{"compound": "clean copper (100) versus OH-terminated amorphous SiO₂ (4.1 OH/nm²)", "system": "initial uptake of tricarbonyl(trimethylenemethane)ruthenium with no inhibitor, p_precursor = 10 Pa", "method": "transition-state theory on r2SCAN+rVV10 (no better than guessing on published processes)", "remark": "this method missed its lab check on sticking probabilities; first steps on ideal surfaces, not a film's selectivity; one patch of a glass that a learned potential made; the reference surface relaxed to a lower form; the slab has a lower form; this approach missed its lab check on selectivity; uptake on Cu(100) may be too high", "log10 of the uptake rate on Cu(100) over that on SiO2 (150 °C)": 7.6}